Simulation summary

LaTa2Ir2 (I4/mmm, no. 139), neutral iridium-on-tantalum antisite (Ir_Ta), 25-atom cell, from the pure elements
functional: optB88-vdW
remark: doubtful: it includes the strain energy of another functional's geometry
E_form: 0.44 eV

CoPdZn6 (P4/mmm, no. 123), neutral vacancy on the cobalt sublattice (V_Co), 32-atom cell, from the pure elements
functional: SevenNet-0 (machine-learned potential)
E_form: 0.24 eV

In5Al3P3As5 (Pm, no. 6), neutral arsenic-on-phosphorus antisite (As_P) (next to 4 In), 32-atom cell, from the pure elements
functional: DFT (r2SCAN)
E_form: 0.08 eV

Ti3WSi8 (C222, no. 21), neutral vacancy on the titanium sublattice (V_Ti) (site 1 of 2), 24-atom cell, from the pure elements
functional: GAM
E_form: 5.38 eV

RhZnSb (F-43m, no. 216), neutral vacancy on the rhodium sublattice (V_Rh), 24-atom cell, from the pure elements
functional: DFT (PBEsol)
E_form: 1.14 eV

Nb6Mo5Rh (C2/m, no. 12), neutral vacancy on the molybdenum sublattice (V_Mo) (site 3 of 3), 24-atom cell, from the pure elements
functional: r2SCAN+SOC
remark: doubtful: it includes the strain energy of another functional's geometry
E_form: 2.59 eV

CaPb4S5 (I4/m, no. 87), neutral vacancy on the lead sublattice (V_Pb), 30-atom cell, from the pure elements
functional: hybrid DFT (HSE06)
remark: doubtful: it includes the strain energy of another functional's geometry
E_form: 3.01 eV

Rb2KAt3 (P-3m1, no. 164), neutral vacancy on the rubidium sublattice (V_Rb), 24-atom cell, from the pure elements
functional: DFT (r2SCAN)
E_form: 4.41 eV

RbGaPH (P3m1), neutral Rb vacancy, 36-atom cell, from the pure elements
functional: mBEEF
remark: doubtful: it includes the strain energy of another functional's geometry
E_form: 2.16 eV

Pd12GaSb3 (P4/mmm, no. 123), neutral palladium-on-antimony antisite (Pd_Sb) (site 2 of 2), 32-atom cell, from the pure elements
functional: DFT (PBEsol)
E_form: 1.21 eV

RuRhAl12 (Amm2), neutral B interstitial, 28-atom cell, from the pure elements
functional: MACE-MPA-0 (machine-learned potential)
E_form: 1.02 eV

Mn3Sn2S2 (R-3m, no. 166), neutral vacancy on the tin sublattice (V_Sn) (6-fold site), 28-atom cell, from the pure elements
functional: TM
remark: doubtful: it includes the strain energy of another functional's geometry
E_form: 3.12 eV